{"formula": "Zn-substituted AlSb (F-43m, 1.56% Zn occupancy on the Al site, 2.7×10²⁰ cm⁻³)", "case": "periodic array of neutral dopants, at the undoped r2SCAN+rVV10 lattice, no spin-orbit coupling", "xc": "TASK on r2SCAN geometries", "remark": "not checked against measurements", "shift of the valence band maximum on doping, referenced to the host atomic cores [eV]": 0.066, "spectral weight retained by the valence band edge [%]": 94, "zinc character of the valence band edge [%]": 1.3, "ΔE_C on doping (host-core aligned) [eV]": 0.027, "retained spectral weight at the conduction band minimum (CBM) [%]": 99, "atom-projected weight of Zn at the conduction band edge E_C [%]": 0.4}
{"formula": "Se-substituted AlSb (F-43m, 3.12% Se occupancy on the Sb site, 5.4×10²⁰ cm⁻³)", "case": "periodic array of neutral dopants, at the undoped r2SCAN+rVV10 lattice, no spin-orbit coupling", "xc": "HSE06 on r2SCAN geometries", "remark": "not checked against measurements; its carriers are neither clearly free nor bound", "shift of the valence band maximum on doping, referenced to the host atomic cores [eV]": -0.056, "spectral weight retained by the valence band edge [%]": 97, "selenium character of the valence band edge [%]": 0.8}
{"formula": "BP (F-43m) at 3.12% S occupancy of the P site (1.3×10²¹ S atoms per cm³)", "case": "periodic array of neutral dopants, at the undoped r2SCAN lattice, no spin-orbit coupling", "xc": "r²SCAN", "remark": "not checked against measurements", "shift of the valence band maximum on doping, referenced to the host atomic cores [eV]": -0.081, "spectral weight retained by the valence band edge [%]": 99, "sulfur character of the valence band edge [%]": 1.1, "ΔE_C on doping (host-core aligned) [eV]": -0.089, "retained spectral weight at the conduction band minimum (CBM) [%]": 98, "atom-projected weight of S at the conduction band edge E_C [%]": 4.2}
{"formula": "Ce-substituted cubic SrTiO3 (Pm-3m) ([Ce] = 1.0×10²¹ cm⁻³, 6.25% of Sr sites)", "case": "periodic array of neutral dopants, at the undoped r2SCAN lattice, no spin-orbit coupling", "xc": "TASK on r2SCAN geometries", "remark": "not checked against measurements; forms that distort the whole host were lower", "shift of the valence band maximum on doping, referenced to the host atomic cores [eV]": -0.068, "spectral weight retained by the valence band edge [%]": 99, "cerium character of the valence band edge [%]": 0.4, "E_v(minority spin) − E_v(majority spin) [eV]": 0.000, "ΔE_C on doping (host-core aligned) [eV]": 0.069, "retained spectral weight at the conduction band minimum (CBM) [%]": 100}
{"formula": "MgZnO2 (Pmc21) with Hf on 6.25% of the Mg sites (1.3×10²¹ cm⁻³)", "case": "ordered alloy, periodic array of neutral dopants, at the undoped r2SCAN lattice, no spin-orbit coupling", "xc": "r²SCAN", "remark": "not checked against measurements", "shift of the valence band maximum on doping, referenced to the host atomic cores [eV]": -0.079, "spectral weight retained by the valence band edge [%]": 89, "hafnium character of the valence band edge [%]": 0.2, "ΔE_C on doping (host-core aligned) [eV]": -0.157, "retained spectral weight at the conduction band minimum (CBM) [%]": 99, "atom-projected weight of Hf at the conduction band edge E_C [%]": 2.2}
{"formula": "AlAs (F-43m) with Si on 1.56% of the Al sites (3.4×10²⁰ cm⁻³)", "case": "periodic array of neutral dopants, at the undoped r2SCAN lattice, no spin-orbit coupling", "xc": "r²SCAN", "remark": "not checked against measurements", "shift of the valence band maximum on doping, referenced to the host atomic cores [eV]": -0.013, "spectral weight retained by the valence band edge [%]": 99, "silicon character of the valence band edge [%]": 0.1, "ΔE_C on doping (host-core aligned) [eV]": -0.036, "retained spectral weight at the conduction band minimum (CBM) [%]": 98, "atom-projected weight of Si at the conduction band edge E_C [%]": 3.0}
{"formula": "As-substituted CdTe (F-43m, 1.56% As occupancy on the Te site, 2.3×10²⁰ cm⁻³)", "case": "periodic array of neutral dopants, at the undoped r2SCAN+rVV10 lattice, no spin-orbit coupling", "xc": "r²SCAN", "remark": "not checked against measurements", "shift of the valence band maximum on doping, referenced to the host atomic cores [eV]": 0.053, "spectral weight retained by the valence band edge [%]": 91, "arsenic character of the valence band edge [%]": 4.5, "ΔE_C on doping (host-core aligned) [eV]": 0.010, "retained spectral weight at the conduction band minimum (CBM) [%]": 100, "atom-projected weight of As at the conduction band edge E_C [%]": 0.7}
{"formula": "2H-phase WSe2 (P63/mmc) with 4.17% V-for-W substitution (dopant concentration 6.7×10²⁰ cm⁻³)", "case": "bulk layered crystal, periodic array of neutral dopants, at the undoped r2SCAN+rVV10 lattice, no spin-orbit coupling", "xc": "r2SCAN on r2SCAN+rVV10 geometries", "remark": "not checked against measurements", "shift of the valence band maximum on doping, referenced to the host atomic cores [eV]": 0.083, "spectral weight retained by the valence band edge [%]": 96, "vanadium character of the valence band edge [%]": 8.3, "ΔE_C on doping (host-core aligned) [eV]": 0.033, "retained spectral weight at the conduction band minimum (CBM) [%]": 99, "atom-projected weight of V at the conduction band edge E_C [%]": 2.9}
{"formula": "γ-InSe (R3m) with 3.12 % of the In atoms substituted by Si, i.e. 5.3×10²⁰ Si per cm³", "case": "bulk layered crystal, periodic array of neutral dopants, site beside 3 Se and 1 In (in its layer's upper half, along z), at the undoped r2SCAN+rVV10 lattice, site symmetry 3m, no spin-orbit coupling", "xc": "TASK on r2SCAN+rVV10 geometries", "remark": "not checked against measurements; another form is close in energy, and other methods may prefer it", "shift of the valence band maximum on doping, referenced to the host atomic cores [eV]": -0.054, "spectral weight retained by the valence band edge [%]": 97, "silicon character of the valence band edge [%]": 0.4, "ΔE_C on doping (host-core aligned) [eV]": -0.111, "retained spectral weight at the conduction band minimum (CBM) [%]": 95, "atom-projected weight of Si at the conduction band edge E_C [%]": 2.2}
{"formula": "Li-substituted ZnSe (F-43m, 1.56% Li occupancy on the Zn site, 3.4×10²⁰ cm⁻³)", "case": "periodic array of neutral dopants, at the undoped r2SCAN lattice, no spin-orbit coupling", "xc": "LAK on r2SCAN geometries", "remark": "not checked against measurements", "shift of the valence band maximum on doping, referenced to the host atomic cores [eV]": 0.035, "spectral weight retained by the valence band edge [%]": 97, "lithium character of the valence band edge [%]": 0.3, "ΔE_C on doping (host-core aligned) [eV]": 0.049, "retained spectral weight at the conduction band minimum (CBM) [%]": 98, "atom-projected weight of Li at the conduction band edge E_C [%]": 0.1}
{"formula": "InGaZnO4 (R3m) with Ta on 11.1% of the Ga sites (1.4×10²¹ cm⁻³)", "case": "crystal with Ga and Zn in separate layers, periodic array of neutral dopants, at the undoped r2SCAN lattice, site symmetry m, no spin-orbit coupling", "xc": "TASK on r2SCAN geometries", "remark": "not checked against measurements; another form is close in energy, and other methods may prefer it", "shift of the valence band maximum on doping, referenced to the host atomic cores [eV]": -0.119, "spectral weight retained by the valence band edge [%]": 92, "tantalum character of the valence band edge [%]": 0.2, "ΔE_C on doping (host-core aligned) [eV]": -0.096, "retained spectral weight at the conduction band minimum (CBM) [%]": 98, "atom-projected weight of Ta at the conduction band edge E_C [%]": 1.2}
{"formula": "heavily lead-doped GaN (P63mc, 6.25% of the gallium replaced, 2.7×10²¹ dopant atoms/cm³)", "case": "periodic array of neutral dopants, at the undoped r2SCAN lattice, no spin-orbit coupling", "xc": "TASK on r2SCAN geometries", "remark": "not checked against measurements; its carriers are neither clearly free nor bound", "shift of the valence band maximum on doping, referenced to the host atomic cores [eV]": 0.024, "spectral weight retained by the valence band edge [%]": 86, "lead character of the valence band edge [%]": 2.6, "E_v(minority spin) − E_v(majority spin) [eV]": 0.095}